orthorhombic stannous tungstate / phonons at Γ and the response to a field (r²SCAN) / effective polar-mode energy E_po: 54 meV
Ba₂SiTe₄ [P2₁/m] / phonons at Γ and the response to a field (r²SCAN+rVV10) / effective polar-mode energy E_po: 11 meV
AgHg₂AlSe₄ [I4̄2m] / phonons at Γ and the response to a field (r²SCAN+rVV10) / effective polar-mode energy E_po: 12 meV
InSb3Te6 [P21/m] / phonons at Γ and the response to a field (r²SCAN+rVV10) / effective polar-mode energy E_po: 12 meV
BeGeP2 [I-42d], temperature: 300, carriers: holes, doping: 19 / DFT-r2SCAN / effective polar-mode energy E_po: 46 meV / input longitudinal modulus for the AMSET calculation: 186 GPa
FeSi-type ruthenium monosilicide, temperature: 300, carriers: electrons, doping: 19 / DFT-r2SCAN / effective polar-mode energy E_po: 46 meV / input longitudinal modulus for the AMSET calculation: 374 GPa
AgCd₂AlSe₄ [I4̄2m], temperature: 300, carriers: holes, doping: 19 / DFT-r2SCAN / effective polar-mode energy E_po: 24 meV / input longitudinal modulus for the AMSET calculation: 77 GPa
ordered As₂Te₁.₅Se₁.₅ [R3m] / phonons at Γ and the response to a field (r²SCAN+D4) / effective polar-mode energy E_po: 20 meV